Calculated properties

- surface reaction in which Ir(chd)* and O* give Ir(cyclo[CH₂CHCHCHCHCH])* and OH* on an Ir(100) slab, chd: 1,3-cyclohexadiene: harmonic transition-state theory on RPBE//rev-vdW-DF2 log10(k_f/s⁻¹) at 200 °C, per site at unit coverages 2.8, log10(k_f/s⁻¹) at 300 °C, per site at unit coverages 4.5, log10(k_f/s⁻¹) at 400 °C, per site at unit coverages 5.7, common logarithm of the rate constant of the back reaction in s⁻¹ per site, at 300 °C and unit coverages 2.0
- the reaction SiH2Cl2* → SiHCl2* + H* on Ni/Si-terminated NiSi(111) precovered with 6.9 Cl per nm², 1.16 nm² cell: harmonic transition-state theory on rev-vdW-DF2 (remark: this method missed its lab check on clean surfaces' barriers) log10 k_fwd (s⁻¹) at 200 °C 4.7, log10 k_fwd (s⁻¹) at 300 °C 5.9, log10 k_fwd (s⁻¹) at 400 °C 6.8, log10(reaction probability per collision from the gas) at 300 °C, site blocking by the layer ignored -7.0
- Ta(CH₃)₃Cl₂(ads) → Ta(CH₃)₃Cl(ads) + Cl(ads) on Al₃Ta(110) (Al termination, H precoverage 17.2 nm⁻²), 1.4 nm² surface supercell: harmonic transition-state theory on optB88-vdW//rev-vdW-DF2 (remark: the same calculation in rev-vdW-DF2 missed its lab check on clean surfaces' barriers; the surface itself rearranges; the layer rearranges into a higher form than its reference, and a lower one may exist; the barrier may be too high, as the path starts above the reactants' lowest state; the search may have missed a lower arrangement of the layer; may include a further rebuilding of the surface; may be too fast, as any rise to the separated fragments isn't counted) log10 k_fwd (s⁻¹) at 200 °C 4.6, log10 k_fwd (s⁻¹) at 300 °C 6.1, log10 k_fwd (s⁻¹) at 400 °C 7.1
- surface reaction HCOOH_ads → COOH_ads + H_ads on Ru(0001) with 2.9 × 10¹⁴ cm⁻² of preadsorbed CH₂CHCH₂, 1.02 nm² surface supercell: harmonic transition-state theory on rev-vdW-DF2 (remark: this method missed its lab check on clean surfaces' barriers) log10 k_fwd (s⁻¹) at 200 °C 10.2, log10 k_fwd (s⁻¹) at 300 °C 10.6, log10 k_fwd (s⁻¹) at 400 °C 10.9, common logarithm of the rate constant of the back reaction in s⁻¹ per site, at 300 °C and unit coverages 3.3
- reaction Al(CH3CH(CH2)CH3)2(CH3)* → Al(CH3CH(CH2)CH3)(CH3)* + CH3CH(CH2)CH3* on Al-terminated D023-ZrAl3(110): harmonic transition-state theory on optB88-vdW//rev-vdW-DF2 (remark: the same calculation in rev-vdW-DF2 missed its lab check on barriers; no saddle, as the path falls straight to the products) log10 k_fwd (s⁻¹) at 200 °C 12.1, log10 k_fwd (s⁻¹) at 300 °C 12.3, log10 k_fwd (s⁻¹) at 400 °C 12.4, common logarithm of the rate constant of the back reaction in s⁻¹ per site, at 300 °C and unit coverages 10.1, log10 of the reaction probability per incident gas molecule at 300 °C 0.0
- reaction Al(acac)I2* → AlI2* + acac* on Al/Cu-terminated η2-CuAl(001) (axes b < c < a), acac: acetylacetonate: harmonic transition-state theory on rev-vdW-DF2 (remark: this method missed its lab check on barriers) log10 k_fwd (s⁻¹) at 200 °C 6.5, log10 k_fwd (s⁻¹) at 300 °C 8.0, log10 k_fwd (s⁻¹) at 400 °C 9.1, common logarithm of the rate constant of the back reaction in s⁻¹ per site, at 300 °C and unit coverages 9.8, log10 of the reaction probability per incident gas molecule at 300 °C 0.0
- elementary step SiBr₂CH₃* → CH₃* + SiBr₂* over Mo/Si-terminated MoSi₂(110) (tetragonal phase): harmonic transition-state theory on optB88-vdW//rev-vdW-DF2 (remark: the same calculation in rev-vdW-DF2 missed its lab check on barriers) log10 k_fwd (s⁻¹) at 200 °C -3.9, log10 k_fwd (s⁻¹) at 300 °C -1.1, log10 k_fwd (s⁻¹) at 400 °C 0.9, common logarithm of the rate constant of the back reaction in s⁻¹ per site, at 300 °C and unit coverages 3.7
- breakdown of CH₃OH* into CH₃* and OH* on an Mo(110) surface carrying a preadsorbed Cl layer of 5.3 atoms per nm², 1.12 nm² surface supercell: harmonic transition-state theory on rev-vdW-DF2 (remark: this method missed its lab check on clean surfaces' barriers; a structure isn't fully relaxed; a lower path, on which other bonds change too, may exist) log10 k_fwd (s⁻¹) at 200 °C 1.3, log10 k_fwd (s⁻¹) at 300 °C 3.5, log10 k_fwd (s⁻¹) at 400 °C 5.1, log10(reaction probability per collision from the gas) at 300 °C, site blocking by the layer ignored -8.0
- the reaction SiH2Cl2* → SiHCl2* + H* on Si-terminated MnP-type RhSi(011) (axes b < a < c) precovered with 10.1 F per nm², 1.58 nm² cell: harmonic transition-state theory on RPBE//rev-vdW-DF2 (remark: the surface itself rearranges; the layer rearranges into a lower form than its reference; the layer has a lower arrangement that the search missed; counts from the reactant's rearranged layer; may include a further rebuilding of the surface; the reactant is unbound in this method, so this means little) log10 k_fwd (s⁻¹) at 200 °C 6.3, log10 k_fwd (s⁻¹) at 300 °C 7.2, log10 k_fwd (s⁻¹) at 400 °C 7.9
- CH₃OH(ad) → CH₂OH(ad) + H(ad) on EtCp/Rh(111) (EtCp precoverage 1.9 × 10¹⁴ cm⁻²), 1.57 nm² surface supercell: harmonic transition-state theory on r²SCAN+rVV10//rev-vdW-DF2 (remark: the same calculation in rev-vdW-DF2 missed its lab check on clean surfaces' barriers; the slab's lower magnetic state isn't used) log10 k_fwd (s⁻¹) at 200 °C 3.9, log10 k_fwd (s⁻¹) at 300 °C 5.3, log10 k_fwd (s⁻¹) at 400 °C 6.2, common logarithm of the rate constant of the back reaction in s⁻¹ per site, at 300 °C and unit coverages 4.3, log10(reaction probability per collision from the gas) at 300 °C, site blocking by the layer ignored -4.5
- reaction AlH2(iPr-amd)* → AlH2* + iPr-amd* on Al-terminated Ni2Al3(10-11), iPr-amd: N,N'-diisopropylacetamidinate: harmonic transition-state theory on optB88-vdW//rev-vdW-DF2 (remark: the same calculation in rev-vdW-DF2 missed its lab check on barriers) log10 k_fwd (s⁻¹) at 200 °C 0.9, log10 k_fwd (s⁻¹) at 300 °C 3.1, log10 k_fwd (s⁻¹) at 400 °C 4.6, common logarithm of the rate constant of the back reaction in s⁻¹ per site, at 300 °C and unit coverages -1.2, log10 of the reaction probability per incident gas molecule at 300 °C 0.0
- the reaction SiH3CH3* → CH3* + SiH3* on Si-terminated NbSi2(10-12) precovered with 16.3 F per nm², 1.53 nm² cell: harmonic transition-state theory on rev-vdW-DF2 (remark: this method missed its lab check on clean surfaces' barriers; the surface itself rearranges; it may split as it lands; the layer has a lower arrangement that the search missed; the layer rearranges into a higher form than its reference, and a lower one may exist; may include a further rebuilding of the surface; a lower path, on which other bonds change too, may exist) log10 k_fwd (s⁻¹) at 200 °C -37.3, log10 k_fwd (s⁻¹) at 300 °C -28.8, log10 k_fwd (s⁻¹) at 400 °C -22.9
- elementary step CH₃OH* + * → CH₂OH* + H* on NiAl(100) with Al termination: harmonic transition-state theory on rev-vdW-DF2 (remark: this method missed its lab check on barriers) log10 k_fwd (s⁻¹) at 200 °C 1.0, log10 k_fwd (s⁻¹) at 300 °C 2.9, log10 k_fwd (s⁻¹) at 400 °C 4.2, common logarithm of the rate constant of the back reaction in s⁻¹ per site, at 300 °C and unit coverages -3.0, log10 of the reaction probability per incident gas molecule at 300 °C -4.7
- surface step MoO₂Cl₂* + Si* → MoO₂Cl* + SiCl* on the Si-terminated Mo₃Si(110) surface carrying 8.9 preadsorbed Si per nm², 1.35 nm² surface supercell: harmonic transition-state theory on optB88-vdW//rev-vdW-DF2 (remark: the same calculation in rev-vdW-DF2 missed its lab check on clean surfaces' barriers; an adsorbed state may be short-lived; the surface itself rearranges; the layer rearranges into a higher form than its reference, and a lower one may exist; a lower path, on which other bonds change too, may exist; may be too fast, as any rise to the separated fragments isn't counted; further bonds break past the saddle) log10(k_f/s⁻¹) at 200 °C, per site at unit coverages 3.5, log10(k_f/s⁻¹) at 300 °C, per site at unit coverages 5.1, log10(k_f/s⁻¹) at 400 °C, per site at unit coverages 6.1
- the reaction CuI* + H* → Cu* + HI* on Al-terminated θ-CuAl2(001) precovered with 19.2 H per nm², 1.46 nm² cell: harmonic transition-state theory on rev-vdW-DF2 (remark: this method missed its lab check on clean surfaces' barriers; the layer rearranges into a higher form than its reference, and a lower one may exist; the path's real top is probably higher; only an estimate, as no saddle converged) log10(k_f/s⁻¹) at 200 °C, per site at unit coverages -6.2, log10(k_f/s⁻¹) at 300 °C, per site at unit coverages -2.9, log10(k_f/s⁻¹) at 400 °C, per site at unit coverages -0.6
- H loss from Si₃H₈* to give SiH₃SiHSiH₃* and H* on the Si-terminated (112) facet of tetragonal-phase WSi₂ already carrying 12.9 O adatoms per nm², 1.24 nm² surface supercell: harmonic transition-state theory on rev-vdW-DF2 (remark: this method missed its lab check on clean surfaces' barriers; the surface itself rearranges; it may split as it lands; may include a further rebuilding of the surface) log10 k_fwd (s⁻¹) at 200 °C -0.5, log10 k_fwd (s⁻¹) at 300 °C 1.7, log10 k_fwd (s⁻¹) at 400 °C 3.2